| crystal | symmetry | system | functional | remark | result |
|---|---|---|---|---|---|
| m-HfO2 | - | pair made of aluminum incorporated on the hafnium sublattice and aluminum incorporated on the hafnium sublattice, net spin 1 μB at charge -1 and 0 μB at charge -2, in a metastable form at charge -1 | DD-r2SCAN | one charge is never the lowest (negative U); from an extrapolated curve; such values missed their lab check | Franck–Condon relaxation energy in charge state -1 after a vertical transition from charge state -2 1.21 eV; dimensionless Huang–Rhys coupling constant S for the defect relaxing in charge state -1 from its charge -2 geometry 33 |
| otherwise H-terminated Ge(110) | - | band of the bend of GeH bonded to three Ge (4 modes per cell) beside the reacting site before the step H2S(g) → SH* + H* (at two bonded surface atoms (bare Ge and bare Ge)), 1.4 nm² cell | r2SCAN+rVV10 | - | intensity-weighted mean harmonic frequency 576 cm⁻¹; harmonic vibrational frequency upon H-to-D isotopic substitution 411 cm⁻¹ |
| monoclinic ZrO2 | P21/c | Ti on Zr's site next to interstitial O, charge -1, spin 1/2, about C1 symmetry, nucleus: O with 1 O at 2.04 Å and 3 Zr at 2.09 to 2.22 Å, 2.04 Å from the atom with the most spin | r2SCAN on HSE06 geometries | this charge is never the stable one; in a test radical the isotropic part was over 25% off the all-electron value | ¹⁷O isotropic hyperfine coupling constant -70.6 MHz; anisotropic part b of the ¹⁷O hyperfine interaction (A∥ = a_iso + 2b) -64.9 MHz |
| the gas-phase dissociative ionization e⁻ + Mo(NtBu)(NMe2) → Mo(NtBu) + NMe2⁺ (rearranged) + 2 e⁻ | - | - | B2GP-PLYP-D3(BJ)//ωB97X-D3(BJ) | not checked against measurements; a ground state's spin is unsure; spin-contaminated | thermochemical threshold E_th(0 K) 9.40 eV |
| bulk BP (F-43m) in which 1.56% of the phosphorus sites are occupied by carbon (impurity density 6.7×10²⁰ cm⁻³) | - | periodic array of neutral dopants, at the undoped r2SCAN lattice, no spin-orbit coupling | TASK on r2SCAN geometries | the same calculation in HSE06 missed its lab check | optical effective mass m*_opt (undoped host, rigid bands, same hole concentration) 0.354 mₑ; bare plasma frequency ω_p of the pristine host under rigid-band p-type doping to the same carrier density 1.62 eV |
| α-cristobalite SiO2(101) with a single-silanol density of 4.9 nm⁻² | - | band of the symmetric Ga-C stretch of CH3 bonded to Ga (mixed with the Ga-O stretch of O bonded to Ga and Si; motion of the slab's own bonds; 2 modes per cell) at the reacting site after the step O-SiMe3* + GaMe3 → O-GaMe2* + SiMe4 (earlier: SiMe3(NMe2) binds at O-H and loses NMe2 as HNMe2), 1.6 nm² cell | rev-vdW-DF2 | the product may have lower forms | d_avg of the bonds involved in the stretching mode 1.956 Å |
| gaseous NbS | - | name: niobium monosulfide | G0W0@ωB97X-D3(BJ)//ωB97X-D3(BJ) | not checked against measurements | vertical ionization energy from occupied level 7 (counted from the HOMO, degenerate levels as one) 38.5 eV |
| reaction Mo(CH2CHCH2)Cp(CO)2* → Mo(CH2CHCH2)(CO)2* + (Cp)* on Mo(110) precovered with 11.4 O per nm² | - | 1.75 nm² cell | rev-vdW-DF2 | this method missed its lab check on clean surfaces' barriers; the layer rearranges into a higher form than its reference, and a lower one may exist; the layer has a lower arrangement that the search missed; a lower path may have been missed; only an estimate, as no saddle converged; DFT didn't follow the whole path | activation energy from the adsorbed reactant 3.32 eV |